Calculations on the (001) facet of orthorhombic SnBi in Cmce, #64 (slab thickness = 6.5 Å) with GGA-PBE yield a work function of 3.85 eV. Calculations on the (11-20) facet of rhombohedral AgAl in R-3m, #166 (slab thickness = 5.9 Å) with GGA-PBE yield a work function of 3.97 eV.